Relaxed structures from a DFT study of these cases:
- the reaction Zr(THF)* + THF(g) → Zr(THF)2* at the added Zr atom (originally bonded to 6 F) on β-ZrF4(100) with one added ZrF4 unit
- the reaction Zr(THF)2* + 4 F* → ZrF4(THF)2(g) at the added Zr atom (originally bonded to 6 F) on β-ZrF4(100) with one added ZrF4 unit
- the reaction Zr* + 4 F* → ZrF4(g) at the added Zr atom (originally bonded to 6 F) on β-ZrF4(100) with one added ZrF4 unit
- the reaction Zr* + 4 F* + 2 THF(g) → ZrF4(THF)2(g) at the added Zr atom (originally bonded to 6 F) on β-ZrF4(100) with one added ZrF4 unit
- the etch reaction ZrF4(s) + 2 THF(g) → ZrF4(THF)2(g) of bulk ZrF4 (C2/c)
- the added Zr atom (originally bonded to 6 F) carrying 1 THF on β-ZrF4(100) with one added ZrF4 unit
- the added Zr atom (originally bonded to 6 F) carrying 2 THF on β-ZrF4(100) with one added ZrF4 unit

They can include metastable forms and reference structures, such as a clean host or a free molecule. Learned potentials proposed many of the starting structures, and made any amorphous part.

A slab (C8F132H16O2Zr33), relaxed in r2SCAN+rVV10 with the first 54 atoms held:
191
Lattice="12.5928 0 0 3.1541 12.1914 0 0 0 35" pbc="T T F"
F 8.293 0.229 6.013
F 3.203 1.425 6
F 3.574 6.325 6.014
F 11.076 7.521 6
F 10.513 4.226 6.604
F 6.764 6.041 6.618
F 5.794 10.322 6.604
F 14.638 12.137 6.617
F 1.495 4.386 6.896
F 9.369 10.482 6.896
F 5.878 0.895 7.079
F 13.751 6.991 7.079
F 4.005 3.724 7.285
F 11.879 9.819 7.285
Zr 4.113 1.719 7.613
Zr 2.83 5.574 7.57
Zr 11.987 7.815 7.613
Zr 10.704 11.67 7.57
F 10.845 2.102 8.087
F 6.126 8.197 8.088
F 8.74 5.354 8.188
F 4.021 11.45 8.188
F 11.486 5.972 8.32
F 6.767 12.068 8.32
F 4.787 5.819 8.4
F 12.66 11.915 8.4
Zr 11.532 0.152 8.48
Zr 10.416 4.125 8.471
Zr 6.812 6.248 8.48
Zr 5.697 10.221 8.471
F 7.436 0.999 9.049
F 2.662 2.151 9
F 2.717 7.094 9.049
F 10.536 8.247 9.001
F 0.376 1.393 9.327
F 5.309 2.244 9.284
F 8.855 3.015 9.265
F 12.305 3.808 9.312
F 6.688 4.335 9.289
F 8.249 7.488 9.327
F 13.182 8.34 9.285
F 4.135 9.111 9.265
F 7.586 9.904 9.312
F 14.561 10.431 9.289
F 2.225 4.56 9.396
F 10.1 10.656 9.396
F 10.72 0.757 10.428
Zr 7.088 2.545 10.386
Zr 1.327 2.974 10.4
F 10.132 5.055 10.414
F 6.001 6.853 10.428
Zr 2.369 8.641 10.386
Zr 9.201 9.069 10.4
F 5.413 11.15 10.414
F 6.215 0.953 11.437
F 1.821 1.185 11.441
F 14.062 7.053 11.441
F 8.643 1.645 11.491
F 3.085 3.323 11.502
F 8.03 4.052 11.467
F 13.376 4.649 11.518
F 9.702 7.291 11.452
F 3.912 7.737 11.498
F 10.986 9.458 11.465
F 3.309 10.151 11.47
F 8.687 10.741 11.544
F 12.28 2.455 11.562
F 5.631 3.485 11.562
F 7.555 8.559 11.557
F 13.501 9.555 11.563
Zr 4.663 11.491 12.343
F 12.208 0.092 12.387
Zr 10.603 1.463 12.374
F 10.295 3.488 12.393
Zr 9.378 5.383 12.355
F 7.49 6.188 12.367
Zr 5.889 7.561 12.356
F 5.564 9.582 12.387
F 5.089 5.693 12.748
F 11.393 5.691 12.761
F 6.663 11.794 12.755
F 12.96 11.774 12.753
F 4.597 1.79 13.12
F 2.683 5.155 13.089
Zr 13.4 5.973 13.138
Zr 4.312 3.82 13.178
F 12.496 7.889 13.233
Zr 12.158 9.914 13.177
F 10.56 11.298 13.161
Zr 8.678 12.097 13.161
F 2.219 7.316 13.943
F 10.437 8.93 13.88
F 1.519 0.678 13.955
F 6.876 1.298 13.968
F 9.293 1.769 13.989
F 13.112 4.017 13.996
F 8.636 4.291 14.049
F 9.382 6.726 13.962
F 4.592 7.886 13.994
F 14.145 9.756 14.028
F 8.276 10.183 14.002
F 11.805 1.888 14.073
F 2.713 2.834 14.107
F 6.197 3.656 14.125
F 7.08 7.969 14.058
F 3.939 10.435 14.06
F 4.842 0.244 15.118
Zr 0.983 2.322 15.136
F 4.13 4.677 15.083
F 12.761 6.21 15.091
Zr 8.84 8.451 15.086
Zr 3.077 8.799 15.069
F 12.034 10.567 15.122
Zr 7.828 2.696 15.173
F 9.736 10.099 16.045
F 12.747 0.647 16.134
F 8.144 6.787 16.15
F 13.896 8.256 16.099
F 8.132 0.805 16.161
F 9.599 2.982 16.217
F 10.544 7.685 16.157
F 4.868 9.254 16.155
F 2.571 1.439 16.286
F 6.076 2.244 16.292
F 1.893 3.921 16.253
F 3.533 7.084 16.264
F 12.188 3.058 16.481
F 7.496 4.265 16.518
F 7.471 9.163 16.452
F 2.665 10.213 16.552
Zr 3.381 5.147 17.046
Zr 12.366 7.189 17.004
Zr 4.5 1.146 17.065
F 11.383 5.383 17.087
F 5.441 5.475 17.142
F 13.279 11.753 17.052
Zr 11.154 11.139 17.159
F 6.792 11.444 17.198
F 4.057 3.189 17.373
F 14.088 6.076 17.435
F 12.122 9.315 17.399
F 9.324 12.163 17.513
Zr 15.13 11.844 17.807
Zr 7.38 5.889 17.879
Zr 5.914 9.684 17.852
Zr 10.731 3.521 17.983
F 6.208 7.619 17.988
F 4.513 11.38 18.049
F 9.213 4.962 18.241
F 11.728 1.54 18.42
F 9.938 9.791 18.571
F 8.568 7.366 18.781
F 4.244 1.119 18.937
F 9.388 2.475 18.853
F 3.498 5.307 18.924
F 12.121 7.205 18.878
F 11.589 11.765 18.899
F 4.581 9.156 19.124
F 7.35 9.725 19.249
F 11.806 4.057 19.444
F 6.764 5.116 19.5
F 14.71 11.039 19.472
H 12.702 9.598 20
Zr 9.156 8.913 20.257
H 5.015 6.826 20.833
F 10.129 7.434 20.977
C 12.336 9.4 21.007
H 12.831 12.092 21.032
H 5.942 9.063 21.106
O 10.967 9.912 21.098
H 10.452 11.93 21.057
H 12.284 8.329 21.183
H 8.21 5.793 21.266
O 7.505 7.729 21.282
F 8.463 10.175 21.529
C 10.976 11.247 21.72
C 5.361 7.07 21.838
C 6.26 8.282 21.788
H 14.159 10.212 21.835
H 6.072 5.006 21.946
C 12.443 11.578 21.911
C 7.705 6.449 21.967
C 13.091 10.199 22.043
C 6.303 5.979 22.373
H 4.49 7.226 22.474
H 10.433 11.152 22.66
H 9.443 0.018 22.785
H 8.355 6.632 22.823
H 6.452 8.711 22.776
H 12.925 9.783 23.04
H 6.232 5.907 23.459

A slab (C8F132H16O2Zr33), relaxed in r2SCAN+rVV10 with the first 54 atoms held:
191
Lattice="12.5928 0 0 3.1541 12.1914 0 0 0 35" pbc="T T F"
F 8.293 0.229 6.013
F 3.203 1.425 6
F 3.574 6.325 6.014
F 11.076 7.521 6
F 10.513 4.226 6.604
F 6.764 6.041 6.618
F 5.794 10.322 6.604
F 14.638 12.137 6.617
F 1.495 4.386 6.896
F 9.369 10.482 6.896
F 5.878 0.895 7.079
F 13.751 6.991 7.079
F 4.005 3.724 7.285
F 11.879 9.819 7.285
Zr 4.113 1.719 7.613
Zr 2.83 5.574 7.57
Zr 11.987 7.815 7.613
Zr 10.704 11.67 7.57
F 10.845 2.102 8.087
F 6.126 8.197 8.088
F 8.74 5.354 8.188
F 4.021 11.45 8.188
F 11.486 5.972 8.32
F 6.767 12.068 8.32
F 4.787 5.819 8.4
F 12.66 11.915 8.4
Zr 11.532 0.152 8.48
Zr 10.416 4.125 8.471
Zr 6.812 6.248 8.48
Zr 5.697 10.221 8.471
F 7.436 0.999 9.049
F 2.662 2.151 9
F 2.717 7.094 9.049
F 10.536 8.247 9.001
F 0.376 1.393 9.327
F 5.309 2.244 9.284
F 8.855 3.015 9.265
F 12.305 3.808 9.312
F 6.688 4.335 9.289
F 8.249 7.488 9.327
F 13.182 8.34 9.285
F 4.135 9.111 9.265
F 7.586 9.904 9.312
F 14.561 10.431 9.289
F 2.225 4.56 9.396
F 10.1 10.656 9.396
F 10.72 0.757 10.428
Zr 7.088 2.545 10.386
Zr 1.327 2.974 10.4
F 10.132 5.055 10.414
F 6.001 6.853 10.428
Zr 2.369 8.641 10.386
Zr 9.201 9.069 10.4
F 5.413 11.15 10.414
F 6.181 0.96 11.426
F 1.84 1.19 11.448
F 14.051 7.056 11.434
F 11.007 9.462 11.428
F 8.634 1.63 11.489
F 3.103 3.35 11.473
F 5.625 3.489 11.549
F 8.035 4.04 11.471
F 13.393 4.634 11.545
F 9.704 7.298 11.462
F 3.92 7.739 11.51
F 3.32 10.14 11.476
F 12.292 2.446 11.569
F 7.555 8.553 11.555
F 13.514 9.566 11.57
F 8.679 10.729 11.554
Zr 9.383 5.389 12.347
Zr 4.668 11.483 12.342
F 12.219 0.086 12.362
Zr 10.605 1.461 12.362
F 10.306 3.484 12.364
F 7.489 6.176 12.35
Zr 5.898 7.559 12.37
F 5.58 9.585 12.399
F 5.077 5.701 12.772
F 11.387 5.697 12.756
F 6.67 11.796 12.769
F 12.981 11.78 12.768
F 2.675 5.171 13.146
F 10.579 11.338 13.086
F 4.591 1.793 13.161
Zr 4.298 3.816 13.152
Zr 13.385 5.991 13.165
F 12.463 7.903 13.224
Zr 12.15 9.922 13.16
Zr 8.685 12.099 13.159
F 10.379 8.982 13.793
F 6.881 1.321 13.923
F 2.222 7.388 13.866
F 1.506 0.635 13.961
F 9.303 1.791 13.975
F 2.625 2.822 13.981
F 13.058 4.028 14.022
F 8.677 4.296 14.024
F 9.366 6.708 13.993
F 4.633 7.909 14.033
F 11.801 1.842 14.077
F 6.221 3.677 14.06
F 7.135 7.937 14.057
F 14.099 9.775 14.07
F 8.319 10.226 14.056
F 3.942 10.409 14.079
Zr 0.977 2.313 15.1
Zr 7.823 2.721 15.117
F 4.121 4.521 15.097
F 12.799 6.243 15.095
Zr 8.899 8.453 15.104
Zr 3.06 8.789 15.076
F 11.933 10.604 15.099
F 4.917 0.247 15.155
F 10.744 7.74 15.932
F 8.103 0.845 16.087
F 13.919 8.228 16.126
F 0.274 0.666 16.193
F 2.685 1.406 16.184
F 3.498 6.989 16.16
F 6.083 2.318 16.284
F 9.538 2.985 16.256
F 1.903 3.775 16.263
F 7.475 4.383 16.349
F 7.352 9.206 16.288
F 9.728 10.006 16.256
F 12.132 3.059 16.435
F 8.339 6.938 16.423
F 4.75 9.165 16.362
F 15.194 10.255 16.492
F 13.346 11.869 16.859
Zr 3.334 5.105 17.019
Zr 4.538 1.18 17.056
F 5.393 5.475 17.078
Zr 12.384 7.247 17.131
Zr 11.236 11.231 17.149
F 11.462 5.427 17.211
F 14.058 5.918 17.273
F 6.834 11.46 17.311
F 4.06 3.183 17.446
F 12.205 9.431 17.383
F 6.217 0.033 17.523
Zr 15.119 11.854 17.773
Zr 7.282 5.783 17.876
Zr 6.026 9.672 17.872
Zr 10.732 3.534 17.978
F 6.178 7.595 17.971
F 4.461 11.202 18.042
F 9.186 4.953 18.136
F 11.736 1.552 18.411
F 10.621 7.558 18.494
F 10.312 10.158 18.816
F 11.817 12.089 18.754
F 4.261 1.141 18.948
F 9.42 2.54 18.93
F 3.47 5.373 18.885
F 13.122 7.5 18.878
F 7.845 9.516 18.886
F 8.242 7.031 19.242
F 6.695 4.718 19.319
F 14.699 11.046 19.439
F 11.764 4.098 19.479
F 5.35 9.446 19.646
H 12.949 9.55 19.803
Zr 9.493 8.592 19.859
H 9.053 11.979 19.858
C 12.497 9.666 20.781
O 11.422 8.671 20.894
H 12.041 10.648 20.868
C 9.291 11.77 20.896
H 11.766 6.613 20.954
H 6.569 11.785 20.954
H 14.007 7.368 21.083
H 10.356 11.907 21.061
O 8.984 10.349 21.152
H 5.042 1.341 21.475
F 9.075 7.744 21.531
H 7.1 9.496 21.454
C 11.92 7.476 21.602
H 14.443 9.68 21.704
C 5.238 0.336 21.845
C 13.384 7.765 21.883
C 13.444 9.294 21.897
C 7.732 10.252 21.919
C 7.146 11.646 21.871
H 11.313 7.384 22.501
H 6.495 11.839 22.722
H 5.686 0.402 22.839
H 13.697 7.321 22.827
H 13.088 9.69 22.851
H 8.003 9.932 22.927

A slab (C8F132H16O2Zr33), relaxed in r2SCAN+rVV10 with the first 54 atoms held:
191
Lattice="12.5928 0 0 3.1541 12.1914 0 0 0 35" pbc="T T F"
F 8.293 0.229 6.013
F 3.203 1.425 6
F 3.574 6.325 6.014
F 11.076 7.521 6
F 10.513 4.226 6.604
F 6.764 6.041 6.618
F 5.794 10.322 6.604
F 14.638 12.137 6.617
F 1.495 4.386 6.896
F 9.369 10.482 6.896
F 5.878 0.895 7.079
F 13.751 6.991 7.079
F 4.005 3.724 7.285
F 11.879 9.819 7.285
Zr 4.113 1.719 7.613
Zr 2.83 5.574 7.57
Zr 11.987 7.815 7.613
Zr 10.704 11.67 7.57
F 10.845 2.102 8.087
F 6.126 8.197 8.088
F 8.74 5.354 8.188
F 4.021 11.45 8.188
F 11.486 5.972 8.32
F 6.767 12.068 8.32
F 4.787 5.819 8.4
F 12.66 11.915 8.4
Zr 11.532 0.152 8.48
Zr 10.416 4.125 8.471
Zr 6.812 6.248 8.48
Zr 5.697 10.221 8.471
F 7.436 0.999 9.049
F 2.662 2.151 9
F 2.717 7.094 9.049
F 10.536 8.247 9.001
F 0.376 1.393 9.327
F 5.309 2.244 9.284
F 8.855 3.015 9.265
F 12.305 3.808 9.312
F 6.688 4.335 9.289
F 8.249 7.488 9.327
F 13.182 8.34 9.285
F 4.135 9.111 9.265
F 7.586 9.904 9.312
F 14.561 10.431 9.289
F 2.225 4.56 9.396
F 10.1 10.656 9.396
F 10.72 0.757 10.428
Zr 7.088 2.545 10.386
Zr 1.327 2.974 10.4
F 10.132 5.055 10.414
F 6.001 6.853 10.428
Zr 2.369 8.641 10.386
Zr 9.201 9.069 10.4
F 5.413 11.15 10.414
F 6.213 0.951 11.43
F 1.825 1.186 11.441
F 14.058 7.05 11.434
F 8.642 1.644 11.491
F 3.085 3.33 11.5
F 8.032 4.051 11.467
F 13.378 4.648 11.519
F 9.699 7.289 11.452
F 3.91 7.735 11.503
F 10.982 9.455 11.471
F 3.309 10.15 11.472
F 8.681 10.738 11.545
F 12.281 2.454 11.563
F 5.632 3.488 11.562
F 7.554 8.557 11.553
F 13.503 9.552 11.566
Zr 4.663 11.491 12.343
F 12.208 0.091 12.388
Zr 10.601 1.462 12.372
F 10.295 3.487 12.394
Zr 9.378 5.381 12.357
F 7.489 6.185 12.368
Zr 5.89 7.56 12.356
F 5.562 9.58 12.381
F 5.087 5.695 12.756
F 11.395 5.693 12.759
F 6.661 11.787 12.76
F 12.961 11.774 12.75
F 4.59 1.79 13.106
F 2.684 5.159 13.098
Zr 13.402 5.979 13.133
Zr 4.311 3.818 13.178
F 12.494 7.892 13.235
Zr 12.158 9.918 13.184
F 10.561 11.301 13.153
Zr 8.677 12.099 13.156
F 2.225 7.334 13.923
F 10.439 8.933 13.892
F 1.513 0.678 13.954
F 6.873 1.302 13.954
F 9.291 1.764 13.99
F 13.102 4.024 13.995
F 9.387 6.723 13.963
F 4.608 7.893 14.007
F 7.089 7.977 14.045
F 14.145 9.764 14.034
F 8.293 10.193 14.022
F 11.8 1.888 14.072
F 2.701 2.836 14.093
F 6.195 3.652 14.125
F 8.635 4.285 14.051
F 3.954 10.432 14.069
F 4.837 0.262 15.102
Zr 0.975 2.326 15.128
F 4.13 4.654 15.092
F 12.778 6.218 15.091
Zr 8.842 8.445 15.089
Zr 3.083 8.801 15.07
F 12.019 10.57 15.123
Zr 7.823 2.685 15.175
F 12.748 0.651 16.136
F 8.131 6.777 16.135
F 13.914 8.249 16.102
F 9.732 10.052 16.11
F 8.106 0.791 16.153
F 9.592 2.971 16.223
F 1.881 3.929 16.249
F 3.524 7.056 16.244
F 10.547 7.667 16.158
F 4.83 9.233 16.229
F 2.561 1.459 16.274
F 6.066 2.238 16.297
F 7.45 9.144 16.434
F 12.182 3.054 16.48
F 7.484 4.253 16.519
F 15.231 10.239 16.523
Zr 3.37 5.137 17.049
Zr 12.372 7.196 16.994
Zr 4.483 1.137 17.056
F 11.404 5.383 17.076
F 5.433 5.466 17.146
F 6.745 11.444 17.109
F 13.262 11.755 17.075
Zr 11.145 11.14 17.195
F 4.047 3.185 17.394
F 12.154 9.322 17.389
F 14.082 6.08 17.454
F 9.277 12.128 17.5
Zr 15.124 11.85 17.802
Zr 7.364 5.881 17.864
Zr 5.955 9.697 17.876
Zr 10.727 3.536 17.979
F 6.186 7.622 18
F 4.497 11.351 18.047
F 9.221 4.998 18.2
F 11.713 1.542 18.426
F 8.533 7.402 18.728
F 10.09 9.778 18.689
F 4.153 1.066 18.916
F 9.38 2.524 18.866
F 3.492 5.328 18.925
F 12.093 7.207 18.871
F 11.527 11.938 18.867
F 7.509 9.839 19.146
F 4.769 9.239 19.31
F 11.807 4.087 19.438
F 6.797 5.152 19.519
F 14.728 10.992 19.451
H 12.54 10.019 19.967
Zr 9.145 8.817 20.269
H 4.847 7.14 20.9
H 13.919 7.973 20.975
O 11.232 8.814 21.025
C 12.109 9.987 20.966
H 11.805 6.818 21.147
H 11.49 10.865 21.132
F 9.389 7.126 21.16
H 6.242 10.265 21.164
H 7.113 6.37 21.339
O 7.172 8.434 21.343
F 9.036 10.359 21.399
C 11.921 7.721 21.735
H 4.175 9.25 21.754
H 14.073 10.287 21.804
C 6.718 7.183 21.935
C 5.215 7.334 21.909
C 13.347 8.209 21.875
C 6.336 9.488 21.915
C 13.167 9.72 22.01
C 5.013 8.809 22.292
H 4.723 6.645 22.594
H 11.423 7.606 22.699
H 13.843 7.751 22.731
H 6.868 9.892 22.778
H 7.118 7.125 22.953
H 12.802 9.98 23.006
H 4.831 8.914 23.362

A slab (C8F132H16O2Zr33), relaxed in r2SCAN+rVV10 with the first 54 atoms held:
191
Lattice="12.5928 0 0 3.1541 12.1914 0 0 0 35" pbc="T T F"
F 8.293 0.229 6.013
F 3.203 1.425 6
F 3.574 6.325 6.014
F 11.076 7.521 6
F 10.513 4.226 6.604
F 6.764 6.041 6.618
F 5.794 10.322 6.604
F 14.638 12.137 6.617
F 1.495 4.386 6.896
F 9.369 10.482 6.896
F 5.878 0.895 7.079
F 13.751 6.991 7.079
F 4.005 3.724 7.285
F 11.879 9.819 7.285
Zr 4.113 1.719 7.613
Zr 2.83 5.574 7.57
Zr 11.987 7.815 7.613
Zr 10.704 11.67 7.57
F 10.845 2.102 8.087
F 6.126 8.197 8.088
F 8.74 5.354 8.188
F 4.021 11.45 8.188
F 11.486 5.972 8.32
F 6.767 12.068 8.32
F 4.787 5.819 8.4
F 12.66 11.915 8.4
Zr 11.532 0.152 8.48
Zr 10.416 4.125 8.471
Zr 6.812 6.248 8.48
Zr 5.697 10.221 8.471
F 7.436 0.999 9.049
F 2.662 2.151 9
F 2.717 7.094 9.049
F 10.536 8.247 9.001
F 0.376 1.393 9.327
F 5.309 2.244 9.284
F 8.855 3.015 9.265
F 12.305 3.808 9.312
F 6.688 4.335 9.289
F 8.249 7.488 9.327
F 13.182 8.34 9.285
F 4.135 9.111 9.265
F 7.586 9.904 9.312
F 14.561 10.431 9.289
F 2.225 4.56 9.396
F 10.1 10.656 9.396
F 10.72 0.757 10.428
Zr 7.088 2.545 10.386
Zr 1.327 2.974 10.4
F 10.132 5.055 10.414
F 6.001 6.853 10.428
Zr 2.369 8.641 10.386
Zr 9.201 9.069 10.4
F 5.413 11.15 10.414
F 6.19 0.961 11.434
F 1.833 1.187 11.447
F 14.06 7.06 11.446
F 11.003 9.461 11.434
F 8.636 1.636 11.486
F 3.101 3.334 11.477
F 5.622 3.489 11.547
F 8.032 4.048 11.466
F 13.389 4.635 11.543
F 9.705 7.299 11.456
F 3.923 7.743 11.511
F 3.317 10.143 11.476
F 8.679 10.734 11.548
F 12.289 2.447 11.566
F 7.557 8.555 11.563
F 13.51 9.569 11.561
Zr 9.384 5.392 12.345
Zr 4.666 11.482 12.343
F 12.217 0.087 12.371
Zr 10.607 1.464 12.361
F 10.304 3.487 12.37
F 7.49 6.183 12.358
Zr 5.898 7.56 12.373
F 5.578 9.584 12.402
F 5.079 5.7 12.763
F 11.39 5.7 12.752
F 6.668 11.797 12.763
F 12.976 11.781 12.754
F 2.674 5.161 13.118
F 10.573 11.324 13.098
F 4.598 1.789 13.162
Zr 4.298 3.816 13.151
Zr 13.386 5.987 13.173
F 12.479 7.904 13.223
Zr 12.158 9.922 13.158
Zr 8.681 12.091 13.162
F 10.403 8.975 13.814
F 6.879 1.3 13.946
F 2.229 7.354 13.91
F 1.511 0.642 13.959
F 9.298 1.787 13.965
F 2.65 2.82 14.016
F 13.075 4.023 14.026
F 8.659 4.307 14.014
F 9.373 6.719 13.984
F 4.625 7.904 14.034
F 8.3 10.201 14.034
F 11.801 1.854 14.076
F 6.215 3.671 14.058
F 7.121 7.939 14.082
F 14.124 9.767 14.051
F 3.948 10.415 14.083
Zr 0.98 2.304 15.109
Zr 7.826 2.725 15.11
F 4.115 4.584 15.079
F 12.762 6.241 15.096
Zr 8.897 8.453 15.105
Zr 3.068 8.794 15.087
F 11.984 10.631 15.089
F 4.889 0.221 15.155
F 10.709 7.746 15.983
F 8.143 0.882 16.117
F 13.894 8.236 16.103
F 0.238 0.655 16.176
F 2.66 1.382 16.216
F 9.57 3.044 16.193
F 3.511 7.04 16.223
F 9.755 10.074 16.156
F 6.074 2.301 16.254
F 1.905 3.778 16.264
F 4.81 9.213 16.326
F 7.458 4.353 16.364
F 8.319 6.894 16.38
F 7.44 9.204 16.393
F 12.146 3.054 16.453
F 15.211 10.227 16.533
F 13.357 11.874 16.879
Zr 3.332 5.115 17.013
Zr 4.538 1.179 17.056
F 5.39 5.476 17.083
Zr 12.387 7.254 17.142
Zr 11.237 11.237 17.122
F 11.481 5.421 17.248
F 14.056 5.928 17.264
F 4.067 3.192 17.392
F 12.184 9.435 17.374
F 6.874 11.452 17.395
F 6.238 0.061 17.519
Zr 15.13 11.849 17.795
Zr 7.282 5.775 17.867
Zr 6.011 9.665 17.91
Zr 10.723 3.515 17.963
F 6.198 7.589 17.958
F 4.485 11.25 18.043
F 9.18 4.929 18.139
F 11.764 1.549 18.434
F 10.66 7.528 18.547
F 10.194 10.105 18.698
F 9.377 2.454 18.796
F 11.818 11.97 18.79
F 4.285 1.216 18.948
F 3.453 5.331 18.886
F 13.184 7.573 18.854
F 7.73 9.525 19.11
F 8.271 7.033 19.203
F 6.699 4.739 19.333
F 14.68 11.017 19.441
F 11.662 4.069 19.528
F 5.116 9.33 19.554
H 12.621 9.839 19.82
Zr 9.488 8.582 19.865
H 8.532 11.756 19.873
H 10.179 12.119 20.435
C 9.19 11.768 20.731
H 12.272 6.66 20.822
H 14.321 8.511 20.77
O 11.417 8.554 20.929
C 12.465 9.588 20.862
O 9.33 10.373 21.189
H 12.074 10.456 21.397
F 8.972 7.792 21.54
C 13.679 8.962 21.525
C 11.936 7.353 21.594
C 5.49 0.303 21.935
H 5.705 1.37 21.886
H 4.408 0.171 22.005
H 14.258 9.704 22.071
H 11.108 6.93 22.158
C 13.079 7.884 22.429
H 13.792 7.099 22.677
C 9.292 10.327 22.652
H 8.358 9.842 22.939
H 10.129 9.713 22.982
C 9.356 11.779 23.083
H 10.393 12.116 23.151
H 12.699 8.316 23.359
H 8.88 11.93 24.051
